Simulation summary

Q: What does r2SCAN+rVV10 give for the reaction C4H11OSi* + H2 → SiMe3(OMe) + H* at a full inhibitor layer of methoxytrimethylsilane (bound by SiMe3(OMe) → SiC4H11O* + ½ H2; 2.5 per nm²) on bare Ru(0001) (1.57 nm² cell) (remark: this method missed its lab check on layers' densities and losses; some of the layer's molecules broke further as it was packed)?
A: The reaction energy from the separated reactants to the adsorbed products is -0.64 eV, the ΔE_rxn (separated reactants → separated products) is 0.18 eV and the desorption energy of the gaseous by-product is 0.82 eV.